BaMn(SO4)2 in R-3 | r²SCAN+U and HSE06 | high-frequency relative permittivity 2.72 | ionic contribution to the dielectric constant 5.49 | refractive index n 1.65 | birefringence 0.023 | below-gap reflectance 0.060 | clamped-ion polarisability 13.7 Å³ per formula unit
TlAgTeO3 in Iba2 | HSE06 | high-frequency relative permittivity 5.04 | refractive index n 2.24 | birefringence 0.040 | below-gap reflectance 0.147 | clamped-ion polarisability 14.3 Å³ per formula unit
Au3ScO6 in P-1 | HSE06 | high-frequency relative permittivity 5.63 | refractive index n 2.37 | birefringence 0.679 | below-gap reflectance 0.166 | clamped-ion polarisability 19.5 Å³ per formula unit
SrP8N14 in Cmcm | r2SCAN | high-frequency relative permittivity 3.89 | ionic contribution to the dielectric constant 4.84 | refractive index n 1.97 | birefringence 0.045 | below-gap reflectance 0.107 | clamped-ion polarisability 31.6 Å³ per formula unit